First-principles data

1. PdP2O6 in Pmna: r2SCAN calculated bandgap 2.21 eV